Computed values

With r²SCAN+rVV10, we obtain for Be-Si co-doped h-BN-like GaN (12.5% Be, 12.5% Si of cation sites), constrained to be planar (unstressed, disorder represented by a single Ga36Be6Si6N48 quasirandom cell) (remark: not checked against measurements) an energy relative to the wurtzite phase of 469.0 meV per formula unit.
Calculations on zinc blende ZnO doped with 16.7% Ca on the cation sites (unstressed, disorder represented by a single Zn40Ca8O48 quasirandom cell) with r²SCAN+rVV10 (remark: not checked against measurements) yield an energy relative to the wurtzite phase of 33.3 meV per formula unit.
With HSE06 on r²SCAN+rVV10 geometries, we obtain for layered hexagonal (held flat) AlN with Mg on 8.33% of the cation sites and V on 4.17% of the cation sites (stress-free, one quasi-random Al42Mg4V2N48 cell) (remark: not checked against measurements) an energy relative to the wurtzite phase of 168.9 meV per formula unit.
With r2SCAN, we obtain for Be-Sn co-doped h-BN-like AlN (12.5% Be, 12.5% Sn of cation sites), constrained to be planar (unstressed, disorder represented by a single Al36Be6Sn6N48 quasirandom cell) (remark: not checked against measurements) an energy relative to the wurtzite phase of 282.3 meV per formula unit.